First-principles data

Zn₄Ag₇Cu in P-1, no. 2
functional: r2SCAN
Cu–Zn nearest-neighbor distance: 2.58 Å
Zn–Zn nearest-neighbor distance: 2.60 Å
Ag–Zn nearest-neighbor distance: 2.67 Å
Cu–Ag nearest-neighbor distance: 2.68 Å

Hf3Co8Zn in R3m
functional: r2SCAN
formation energy from the elements: -0.23 eV/atom

La2Cu4Ga3Sn in P-4m2
functional: r2SCAN
σ_abs/V for a small spherical nanoparticle in water at λ = 400–700 nm: 21 μm²/μm³
σ_abs/V for a small spherical nanoparticle in water at λ = 700–1350 nm: 6.3 μm²/μm³

HfAgTlS₃ in P2₁/m, no. 11
functional: r2SCAN
energy offset between the first and second valence bands: 0.17 eV

Bi₂Ag₃RbCs₂ in R-3m, no. 166
functional: r2SCAN+rVV10
mean atomic volume: 36.6 A^3/atom

MnCoO₃ in R-3, no. 148
functional: r2SCAN+U
Mn–O nearest-neighbor distance: 1.89 Å
Co–O nearest-neighbor distance: 1.99 Å

Au3In2Sn2 in C2/m
functional: r2SCAN
Drude plasma energy ħΩ_p: 6.57 eV
root mean square (RMS) electron velocity on the Fermi surface: 10.6 ×10⁵ m/s
ρλ: 12.7 ×10⁻¹⁶ Ω m²
minimum plasma frequency: 5.22 eV
maximum plasma energy ħω_p: 7.18 eV
ρ × λ (best axis): 10.9 ×10⁻¹⁶ Ω m²

GaIn₃Ba₃ in C2/m, no. 12
functional: r2SCAN
stiffness coefficient c11: 39.3 GPa
stiffness coefficient c12: 20.5 GPa
stiffness coefficient c13: 14.4 GPa
stiffness coefficient c22: 40.5 GPa
stiffness coefficient c23: 16.8 GPa
stiffness coefficient c33: 58.5 GPa

Mn₂Na₂OSe₂ in I4/mmm, no. 139
functional: HSE06
theoretical minimum direct band gap: 3.13 eV

CuAgBa₂Se₂F₂ in P-4m2, no. 115
functional: HSE06
theoretical minimum direct band gap: 2.41 eV
theoretical energy gap including spin-orbit interaction: 2.36 eV

MnSrAsO₆ in P312, no. 149
functional: r2SCAN+U
average partial charge on strontium by Bader partitioning: 1.71 e
average partial charge on manganese by Bader partitioning: 2.04 e
average partial charge on arsenic by Bader partitioning: 2.89 e
average partial charge on oxygen by Bader partitioning: -1.11 e

SnWV in I4/mmm, no. 139
functional: r2SCAN
magnetization: 0.17 T
spin polarization at the Fermi level: -43 %

PtNa₂Se₃ in C2/m, no. 12
functional: r2SCAN
Pt–Se nearest-neighbor distance: 2.53 Å
Na–Se nearest-neighbor distance: 2.84 Å

Ag₄SbSe in P4/mmm, no. 123
functional: r2SCAN
imaginary part of the dielectric constant due to interband transitions at 0.5 eV: 6.5
imaginary part of the dielectric constant due to interband transitions at 0.75 eV: 7.9
imaginary part of the dielectric constant due to interband transitions at 1 eV: 11
imaginary part of the dielectric constant due to interband transitions at 1.25 eV: 13
imaginary part of the dielectric constant due to interband transitions at 1.5 eV: 15
imaginary part of the dielectric constant due to interband transitions at 2 eV: 12

LuCsGeS₃ in P2₁/m, no. 11
functional: r2SCAN+rVV10
energy offset between the first and second valence bands: 0.75 eV

C₆H₁₀NO₅P in P-1, no. 2
functional: r2SCAN+rVV10
electron band mass: 4.90 m₀